Calculated properties

## As-substituted In2O3 (Ia-3, 3.12% of In atoms replaced, dopant density 9.5×10²⁰ cm⁻³), periodic array of neutral dopants, site beside 6 O, at the undoped r2SCAN lattice, site symmetry 1
DFT-r2SCAN results
remark: not checked against measurements; another form is close in energy, and other methods may prefer it
dopant-induced linear strain normalized to dopant density: 0.25 Å³
calculated band gap change due to dopant-induced lattice strain alone: -0.004 eV

## SiGe (F-43m) with O on 6.25% of the Si sites (1.5×10²¹ cm⁻³), ordered alloy, periodic array of neutral dopants, at the undoped r2SCAN lattice, site symmetry mm2
DFT-r2SCAN results
remark: not checked against measurements; the host is distorted throughout the cell; another form is close in energy, and other methods may prefer it
dopant-induced linear strain normalized to dopant density: -3.62 Å³
calculated band gap change due to dopant-induced lattice strain alone: -0.025 eV